Computed values

compound	case	functional	remark	result
Ir(111) with one fcc-bound O atom per four top-layer Ir atoms (2×2 periodicity)	C atom (bonded to O and 2 C) of intact adsorbed acetone, surface coverage 0.98 nm⁻²	PBEsol ΔSCF on r2SCAN+rVV10 geometries	not checked against measurements	core-level C 1s binding-energy shift (relative to C bonded to O and 2 C in gaseous acetone, after adding the adsorbate-free surface's work function) -1.96 eV
H-terminated Si(100)-(2×1) (one H per dimer atom)	C atom (bonded to 2 H, and to 2 Si of the surface) of intact adsorbed CH2, surface coverage 0.85 nm⁻²	PBEsol ΔSCF on r2SCAN+rVV10 geometries	not checked against measurements; at best metastable, as a reacted form is lower; a bond of the surface opens	C 1s core-level shift with respect to C bound to 4 H atoms in gaseous CH₄ -3.22 eV
amorphous SiO2 with 4.1 OH per nm²	C atom (in C6H14NSi; bonded to 3 H and Si; one of 2 alike) of the adsorbed product of the step O-H* + SiMe3(NC4H8) → O-SiMe2(NC4H8)* + CH4, coverage 0.69 per nm²	PBEsol ΔSCF on r2SCAN+rVV10 geometries	not checked against measurements; one small patch, and a learned potential made the glass; the surface is metastable, as it has a lower form; the product may have lower forms	core-level C 1s binding-energy shift (relative to C bonded to 3 H and Si in gaseous SiMe3(NC4H8)) 0.25 eV
amorphous Si₃N₄ bearing 4.3 NH₂ groups and 4.3 NH groups per square nanometer	C atom (in C6MoO6; bonded to O and Mo, and to N of the surface) of reacted Mo(CO)6 (turned into C6H2MoNO6 (with NH2 from the slab, on Si)), surface coverage 0.86 nm⁻²	r2SCAN ΔSCF on r2SCAN+rVV10 geometries	not checked against measurements; one small patch, and a learned potential made the glass; the surface is metastable, as it has a lower form; other products may be lower; less sure, as electrons probably drifted into a level that the hole pulls down	core-level C 1s binding-energy shift (relative to C bonded to O and Mo in gaseous hexacarbonylmolybdenum) -2.38 eV; final-state (screening) part of the C 1s shift (relative to C bonded to O and Mo in gaseous hexacarbonylmolybdenum) -1.36 eV
bare (1̄11) surface of monoclinic HfO₂	C atom (in C4F5; bonded to 2 C) of reacted hexafluorobutadiene (split into C4F5 (on Hf and O) and F (on Hf)), surface coverage 0.76 nm⁻²	HSE06 ΔSCF on r2SCAN+rVV10 geometries	not checked against measurements; other products may be lower	core-level C 1s binding-energy shift (relative to C bonded to 2 C and F in gaseous C4F6) -3.77 eV
bare (110)-oriented molybdenum surface	C atom (bonded to H, N and C, and to Mo of the surface; one of 2 alike) of intact adsorbed pyrrole, surface coverage 0.89 nm⁻²	PBEsol ΔSCF on r2SCAN+rVV10 geometries	not checked against measurements	core-level C 1s binding-energy shift (relative to C bonded to H, N and C in gaseous pyrrole, after adding the adsorbate-free surface's work function) -1.20 eV
bare Ru(0001)	C atom (bonded to H and 2 C; one of 2 alike) of intact adsorbed PhSH, coverage 0.99 per nm²	PBEsol ΔSCF on r2SCAN+rVV10 geometries	not checked against measurements; at best metastable, as a reacted form is lower	core-level C 1s binding-energy shift (relative to C bonded to H and 2 C in gaseous PhSH, 1.39 and 1.39 Å from its heavy neighbours, after adding the adsorbate-free surface's work function) -0.37 eV
non-crystalline Al₂O₃ carrying 7.2 OH per nm² of surface	C atom (in CH3; bonded to 3 H, and to O of the surface) of reacted CH2 (turned into CH3 (with H from the slab, on O)), surface coverage 0.90 nm⁻²	PBEsol ΔSCF on r2SCAN+rVV10 geometries	not checked against measurements; one small patch, and a learned potential made the glass; the surface is metastable, as it has a lower form; other products may be lower	C 1s core-level shift with respect to C bound to 4 H atoms in gaseous CH₄ 0.74 eV